Calculated properties

Task: estimate the DFT-r2SCAN result for the barium magnesium titanium nitride BaMg3TiN4 (I41/a).
Answer: density 4.15 g/cm^3, E_hull (compound itself excluded from the hull) -44 meV atom⁻¹ and atomisation energy per atom 4.68 eV/atom

Task: estimate the DFT-r2SCAN result for K4CaZnTe4 (I222).
Answer: density 3.29 g/cm^3, E_hull (compound itself excluded from the hull) 49 meV atom⁻¹ and atomisation energy per atom 2.84 eV/atom

Task: estimate the DFT-r2SCAN result for intermetallic YbGa (Pm-3m).
Answer: density 8.93 g/cm^3, E_hull (compound itself excluded from the hull) 10 meV atom⁻¹, atomisation energy per atom 3.04 eV/atom and DOS(EF) 0.82 per eV per atom

Q: What does DFT-r2SCAN give for the potassium terbium copper sulfide KTb2CuS4 (Cmcm)?
A: The density is 4.98 g/cm^3 and the E_hull (compound itself excluded from the hull) is -26 meV atom⁻¹.

Task: estimate the r2SCAN+rVV10 result for PdGeO3 (Pmma).
Answer: density 6.09 g/cm^3, E_hull (compound itself excluded from the hull) 174 meV atom⁻¹ and atomisation energy per atom 4.62 eV/atom

Q: What does DFT-r2SCAN give for PdAsTe (P213)?
A: The density is 7.94 g/cm^3, the E_hull (compound itself excluded from the hull) is 33 meV atom⁻¹, the atomisation energy per atom is 3.39 eV/atom and the DOS(EF) is 0.50 per eV per atom.

Q: What does r2SCAN+rVV10 give for In2P2S6 (R3)?
A: The density is 3.32 g/cm^3, the E_hull (compound itself excluded from the hull) is 132 meV atom⁻¹ and the atomisation energy per atom is 3.49 eV/atom.

Q: What does r2SCAN+rVV10 give for Pb2BrCl3 (Pmc21)?
A: The density is 6.27 g/cm^3, the E_hull (compound itself excluded from the hull) is 3 meV atom⁻¹ and the atomisation energy per atom is 3.31 eV/atom.

Q: What does DFT-PBEsol give for the cesium cobalt phosphide CsCo4P3 (P4mm)?
A: The density is 6.02 g/cm^3 and the DOS(EF) is 0.49 per eV per atom.

Task: estimate the DFT-r2SCAN result for intermetallic Mo5Re3 (P42/nnm).
Answer: density 13.97 g/cm^3, E_hull (compound itself excluded from the hull) 24 meV atom⁻¹, atomisation energy per atom 6.34 eV/atom and DOS(EF) 0.87 per eV per atom

Q: What does r2SCAN+rVV10 give for intermetallic NdIrPt2Be2 (Cmmm)?
A: The density is 13.78 g/cm^3, the E_hull (compound itself excluded from the hull) is -24 meV atom⁻¹ and the DOS(EF) is 0.33 per eV per atom.

Task: estimate the DFT-r2SCAN result for the barium tantalum niobium oxide BaTaNbO6 (P-1).
Answer: density 6.74 g/cm^3, E_hull (compound itself excluded from the hull) 1 meV atom⁻¹ and atomisation energy per atom 6.92 eV/atom

Q: What does DFT-r2SCAN give for L11 CuPt (R-3m)?
A: The density is 15.77 g/cm^3, the E_hull (compound itself excluded from the hull) is -24 meV atom⁻¹, the atomisation energy per atom is 4.97 eV/atom and the DOS(EF) is 0.38 per eV per atom.
Experiment gives CuPt (hongshiite, R-3m) a density of 15.63 g/cm³.

Task: estimate the DFT-r2SCAN result for H3O5LiS (R3).
Answer: density 1.71 g/cm^3 and atomisation energy per atom 4.01 eV/atom

Q: What does r2SCAN+rVV10 give for intermetallic TiCuGa2 (P4/mmm)?
A: The density is 7.38 g/cm^3, the atomisation energy per atom is 4.19 eV/atom and the DOS(EF) is 0.376 per eV per atom.

Task: estimate the DFT-r2SCAN result for LuNaSeS (R3m).
Answer: density 5.57 g/cm^3 and atomisation energy per atom 4.73 eV/atom